Calculated properties

| Compound | Space group | Case | Functional | Remark | Result |
|---|---|---|---|---|---|
| PtFe5Cr | #160 | - | SevenNet-l3i5 (machine-learned potential) | - | formation energy -0.03 eV/atom |
| RbNCO | #160 | on the lattice of KNCO | DFT (r2SCAN) | - | mean distance to the nearest neighbour 1.593 Å; mean distance from the Rb site to its 6 nearest neighbours 2.805 Å |
| chalcopyrite CuBSe2 | - | -4.5% biaxial strain in the (001) plane | SOGGA11-X | - | onset of strong absorption (10 per μm) 5.151 eV; reflectance at 589 nm 20.25 %; refractive index at 589 nm 2.637; extinction coefficient at 589 nm 0.000; refractive index at 193 nm 3.122; extinction coefficient at 193 nm 1.414 |
| C2HCl5 | #14 | - | rVV10 | doubtful | hole mass (harmonic mean over directions) 2.248 m_e |
| Zr2GeC MAX phase | - | - | SCAN | - | density of states within about 0.2 eV of the Fermi level 0.358 states/eV per atom |
| GeBi2Se4 | - | 2D sheet | r²SCAN+rVV10 | doubtful | ionization potential 4.98 eV |
| TaHfBa2O6 | #123 | +2% biaxial strain in the (110) plane | MACE-MPA-0 (machine-learned potential) | - | volume 14.9 Å³/atom |
| AlGa6N2P5 | #8 | - | PET-OMat-S (machine-learned potential) | - | volume 17.8 Å³/atom |
| NbTi4CN4 | #160 | - | DFT (r2SCAN) | - | density of states within about 0.2 eV of the Fermi level 0.390 states/eV per atom |
| Ce2Cu2AlGa5 | Amm2 | - | DFT-PBEsol | - | density 7.253 g/cm³; mean distance to the nearest neighbour 2.518 Å; lattice constant a 5.987 Å; lattice constant b 5.993 Å; lattice constant c 9.992 Å; mean distance from the Ce site to its first shell of neighbours 3.257 Å |
| ScCuMg2S4 | #121 | - | DFT (r2SCAN) | - | computed band gap 2.20 eV |
| MoW3Nb | #42 | +3% uniaxial strain along [010] | OFR2 | - | computed band gap 0.00 eV |